{"formula": "180° (100) domain wall of tetragonal Pb₀.₈₃₃Sr₀.₁₆₇TiO₃", "case": "random solid solution, one 180-site model", "xc": "PBEsol on r2SCAN+rVV10 geometries", "remark": "not checked against measurements", "wall energy [mJ/m²]": 126, "mean areal energy barrier for flat-wall motion over one step [mJ/m²]": 61}
{"formula": "Cu", "sg": "Fm-3m", "case": "Re on Cu's site at the top of the slip by 1/2[1-10] on (110)", "xc": "r2SCAN", "remark": "not checked against measurements", "segregation energy at the site closest to the fault plane (negative = bound) [eV]": 0.251, "segregation energy at the lowest-energy site near the fault (negative = bound) [eV]": -0.007}
{"formula": "Si(100)(2×1)-F, one F atop each dimer atom", "case": "etch step (*Ge)SiF3 → *GeF + SiF2(g) (SiF2 leaving; once the site has reacted with 2 F2; Ge in place of two of the site's Si neighbours), 1.18 nm² surface cell", "xc": "rev-vdW-DF2//r2SCAN+rVV10", "remark": "r2SCAN+rVV10 missed its lab check on barriers; other bonds change too; the products lie above the transition state; the saddle covers only part of the step", "activation energy [eV]": 2.77, "maximum energy climb along the path through desorption, from any state to a later one [eV]": 2.89}
{"formula": "bare TiSi₂ (001) substrate (C54 phase)", "case": "Ta atom (in C12H29N3Ta; bonded to 3 N, and to 2 Si and Ti of the surface) of reacted Ta(NtBu)(NEt2)3 (split into C12H29N3Ta (on Si and Ti) and C4H10N (on Si and Ti)), 0.64 nm⁻² coverage", "xc": "r2SCAN ΔSCF on r2SCAN+rVV10 geometries", "remark": "its lab check passed, but had no case like this; the thin slab distorts; the surface is metastable, as it has a lower form; its calibration, in a metal, may not carry over; other products may be lower; less sure for a transition metal in a compound", "Ta 4f7/2 binding energy (referenced to the Fermi level, calibrated to one measured line) [eV]": 23.35}
{"formula": "wurtzite GaN with 4.17% Ca and 2.08% Ta on the cation sublattice", "case": "zero external stress, random alloy modelled by one Ga₄₅Ca₂TaN₄₈ SQS, no domain walls", "xc": "r2SCAN", "remark": "the same calculation in r2SCAN+rVV10 missed its lab check", "piezoelectric charge constant d33 [pm/V]": 3.2, "piezoelectric charge constant d31 [pm/V]": -1.6, "piezoelectric charge constant d15 [pm/V]": -3.2, "effective piezoelectric coefficient d33,f of a clamped film along c [pm/V]": 2.27}
{"formula": "4H-SiC (P63mc) with P on 2.08% of the C sites (1.0×10²¹ cm⁻³)", "case": "periodic array of neutral dopants, site beside 4 Si (hexagonal), at the undoped r2SCAN lattice, site symmetry 3m, no spin-orbit coupling", "xc": "r2SCAN", "remark": "not checked against measurements; another form is close in energy, and other methods may prefer it", "doping-induced energy shift of the bottom level of the split CB edge manifold [eV]": -0.258, "lowest-sublevel spectral weight of the split conduction band minimum (CBM) [%]": 28, "conduction band edge shift ΔE_c on doping (second-lowest split level) [eV]": -0.033, "fraction of conduction-band-edge spectral weight in the second lowest of the split levels [%]": 71}
{"formula": "polar orthorhombic O₂Zr", "case": "Cu_Zr", "xc": "G0W0@r2SCAN + r2SCAN relaxation energies", "remark": "less sure for a partly filled d or f shell; the carriers may be the host's own; a charge may not be stable; the host's gap may be too narrow; not converged with the cell's size; not checked against measurements", "transition level (3+/4+) above E_v [eV]": 0.25}
{"formula": "Mo/N-terminated β-Mo₂N(001) with adsorbed HI", "xc": "r2SCAN+rVV10//rev-vdW-DF2", "remark": "the same calculation in rev-vdW-DF2 missed its lab check", "chemisorption or physisorption energy (negative if bound) [eV]": -0.87}
{"formula": "AlIr", "sg": "#221", "case": "free-standing [100] nanowire (d = 1.47 nm), 38-atom Al₁₉Ir₁₉ repeat unit", "xc": "PBEsol on rescaled r2SCAN geometries", "remark": "this method missed its lab check on elements' work functions", "Φ [eV]": 4.49}
{"formula": "a stack of α-In2Se3 (fourfold side up), α-In2Se3 (fourfold side down) and α-In2Se3 (fourfold side down) (bottom to top) in AcBbA CbBaC AbBcA stacking", "case": "sites lettered from the bottom, anions in capitals", "xc": "rev-vdW-DF2 with spin-orbit coupling", "remark": "not checked against measurements; rough, as the gap is nearly or fully closed", "contribution of layer 2 from the bottom to the conduction band minimum [%]": 2, "contribution of layer 3 from the bottom to the conduction band minimum [%]": 97}
{"formula": "reaction BiOF⁺(g) → BiO(g) + F⁺(g)", "xc": "ωB97M-V//ωB97X-D3(BJ)", "remark": "not checked against measurements", "dissociation energy D_0 [eV]": 11.50}
{"formula": "the reaction SiHCl3* → SiHCl2* + Cl* on W(110)", "xc": "harmonic transition-state theory on RPBE//rev-vdW-DF2", "remark": "it probably has a faster way to split; the saddle is mainly another motion than the bond's breaking", "log10 k_b (s⁻¹ per site, unit coverages) at 300 °C": -12.8, "log10 of the fraction of gas-phase collisions with the surface that lead to reaction at 300 °C": -10.7}
{"formula": "polycrystalline fcc Al interconnect line with a 2 nm nonconducting liner", "case": "2:1 depth:width trench, 295 K, diffuse surface scattering, grain length = wire width", "xc": "r2SCAN + a Boltzmann-Landauer line model", "remark": "not checked against measurements; some of the line model's inputs missed their lab checks", "interconnect line resistance per unit length, trench width 10 nm [Ω/μm]": 1320, "interconnect line resistance per unit length, trench width 15 nm [Ω/μm]": 290, "interconnect line resistance per unit length, trench width 20 nm [Ω/μm]": 113, "interconnect line resistance per unit length, trench width 50 nm [Ω/μm]": 8.37}
{"formula": "amorphous In-Ga oxide (In:Ga = 2:1)", "case": "O atom (bonded to 3 In; 3.78 Å from the defect) at an O vacancy holding one H (charge +1; as H on metal; the missing O was bonded to 3 In and 1 Ga; nearest metals In at 2.1 Å, Ga at 2.1 Å, In at 2.4 Å, In at 2.6 Å and In at 3.3 Å)", "xc": "r2SCAN", "remark": "not checked against measurements; a learned potential made the glass; without the cell's charged background, about 0.2 eV higher per unit of positive charge; with the core hole its sign may differ", "initial-state oxygen 1s core-electron binding energy minus its mean value in the film without defects [eV]": -0.35, "initial-state ΔBE(O 1s) vs. the same atom without the defect [eV]": 0.03}
{"formula": "amorphous Ta₂O₅ with 4.7×10¹⁴ OH/cm²", "case": "reaction O-Hf(NEtMe)3* + H2O → O-Hf(NEtMe)2(OH)* + HNEtMe (co-reactant's ligand exchange; following O-H* + Hf(NEtMe)4 → O-Hf(NEtMe)3* + HNEtMe; the grafted Hf is bonded to one O and one OH of the surface), 1.27 nm² surface cell", "xc": "r2SCAN+rVV10", "remark": "not checked against measurements; one patch of a glass that a learned potential made", "adsorption energy before reaction (negative if bound) [eV]": -0.88, "reaction energy after desorption of the gaseous product, relative to the separated reactants [eV]": -0.19, "reaction energy for the lowest-energy site found, between separated reactants and separated products [eV]": -0.63, "E(adsorbed products) − E(separated reactants), before desorption [eV]": -1.17, "product desorption energy [eV]": 0.98}
{"formula": "(0001)-oriented α-quartz (SiO₂) with 9.7 × 10¹⁴ geminal surface hydroxyls per cm²", "case": "etch step (*O)SiF3 + NH3(g) → *OH + SiF3(NH2)(g) (NH3 breaking the last Si-O back bond; once the site has reacted with 1 HF), 1.44 nm² surface cell", "xc": "HSE06-D3(BJ)//r2SCAN+rVV10", "remark": "r2SCAN+rVV10 missed its lab check on barriers; a higher saddle may lie on the way", "activation barrier relative to the adsorbed reactants [eV]": 1.35, "relative TS energy (separated reactants = 0) [eV]": 0.59, "energy barrier for the reverse reaction, starting from an intermediate [eV]": 0.66}
{"formula": "reaction Rh(hfac)(CO)2* + H* → Rh(CO)2* + Hhfac* on Rh(111)", "case": "Hhfac: hexafluoroacetylacetone (enol), hfac: hexafluoroacetylacetonate", "xc": "harmonic transition-state theory on RPBE//rev-vdW-DF2", "remark": "the saddle is only one stage's, and another may be higher; DFT didn't follow the whole path", "log10 of the forward rate constant in s⁻¹ at 200 °C, per site at unit coverages": 3.4, "log10 of the forward rate constant in s⁻¹ at 300 °C, per site at unit coverages": 5.3, "log10 of the forward rate constant in s⁻¹ at 400 °C, per site at unit coverages": 6.6, "log10 k_b (s⁻¹ per site, unit coverages) at 300 °C": 7.7}
{"formula": "amorphous 1:2:1 indium-gallium-zinc oxide", "case": "O atom (bonded to 2 In and 1 Ga at 1.86 to 2.07 Å), quenched structure 4, no defects", "xc": "r2SCAN with semicore states", "remark": "such values missed their lab check; a learned potential made the glass", "oxygen-17 quadrupolar coupling C_Q [MHz]": 5.19}
{"formula": "Ru(0001)-(2×2) with 0.25 ML of O in hcp sites", "case": "Al atom (bonded to 2 C, and to O and Ru of the surface) of intact adsorbed AlMe3, 0.99 nm⁻² coverage", "xc": "RPBE ΔSCF on r2SCAN+rVV10 geometries", "remark": "not checked against measurements; partly dissociated, with a bond stretched by over 18%; at best metastable, as a reacted form is lower", "core-level Al 2p3/2 binding-energy shift (relative to Al bonded to 3 C in gaseous AlMe3, after adding the adsorbate-free surface's work function) [eV]": -0.85}
{"formula": "gaseous LaCp⁻", "case": "doublet, anion of: (cyclopentadienyl)lanthanum", "xc": "ωB97X-D3(BJ)", "minimum La–C distance between central atom and ligand [Å]": 2.727, "largest La–C separation between centre and ligand [Å]": 2.800}
{"formula": "cluster of 5 Cu atoms on bare CoSi₂(111) ending in Si-Co-Si", "case": "lowest-energy structure found, unreacted with the surface", "xc": "r2SCAN+rVV10", "remark": "this method missed its lab check; a larger cell may hold a lower, longer shape", "energy gain per atom on clustering of isolated adatoms (positive if clustering is favourable) [eV]": -0.61, "E_(N−1) + E_1 − E_N (adsorbed clusters and isolated adatom) [eV]": -1.12, "excess energy per atom relative to the bulk metal [eV]": -0.04, "cluster binding energy per atom with respect to atoms in vacuum (> 0 if bound) [eV]": 4.17}
{"formula": "3C-SiC", "sg": "F-43m", "case": "Ru on Si's site, neutral", "xc": "HSE06", "remark": "from a small supercell, whose images affect the defect strongly", "nearest-neighbor Ru–C distance (4 C atoms) [Å]": 1.98, "stretching force constant between ruthenium and each of its 4 nearest carbon atoms [eV/Å²]": 11.2}
{"formula": "amorphous 2:1:1 indium-gallium-zinc oxide", "case": "In atom (bonded to 6 O; to 5 O without the defect; 2.57 Å from the defect) at interstitial H (charge +1; as a hydroxyl; nearest metals Zn at 2.4 Å, In at 2.6 Å, Zn at 2.6 Å, Ga at 2.7 Å and In at 2.8 Å)", "xc": "r2SCAN", "remark": "such values missed their lab check, which had only other elements; a learned potential made the glass; includes a lasting rearrangement of the glass; the sign means little, as η is near 1", "C_Q(¹¹⁵In) [MHz]": 150, "η_Q": 0.94}
{"formula": "interstitial O in a non-crystalline In-Ga-Zn mixed oxide (In:Ga:Zn = 1:3:2 by moles of metal)", "case": "at a site where it rests at charge 0 as a peroxide ion, with O bonded to Ga at 1.87 Å, Zn at 2.13 Å, In at 2.46 Å, and O bonded to In at 2.18 Å, In at 2.26 Å, Fermi level at the conduction band minimum, against ½O2", "xc": "HISS", "remark": "a learned potential made the glass; not checked against measurements, and a related check on crystals missed; one site in one model", "energy of formation for charge state 0 [eV]": 0.61, "energy of formation for charge state -2 [eV]": -2.66}